Simulation summary

r2SCAN meta-GGA gives PdZn3Al12 (P4/mmm) a width of hyperbolic range of 0.00 eV and a mean interband ε2 from 800 to 2500 nm of 70.
r²SCAN+U predicts that Na2CrH2F8 (C2/m, no. 12) has an electrons per atom (filled shells, Cr 3d) of 3.7, a band centre from the valence band top (filled shells, Cr 3d) of -3.17 eV, an electrons per atom (filled shells, H 1s) of 0.3, a band centre from the valence band top (filled shells, H 1s) of -6.53 eV, an electrons per atom (filled shells, F 2p) of 5.6 and a band centre from the valence band top (filled shells, F 2p) of -2.90 eV.
r2SCAN meta-GGA gives PdCuAuAl (F-43m, no. 216) a states at the Fermi level of 0.31 per eV per atom.
r2SCAN meta-GGA gives Sr5Pb3F (I4/mcm) an elastic constant (C11) of 60.5 GPa, an elastic constant (C12) of 16.3 GPa, an elastic constant (C13) of 21.8 GPa, an elastic constant (C33) of 46.3 GPa, an elastic constant (C44) of 25.4 GPa and an elastic constant (C66) of 24.1 GPa.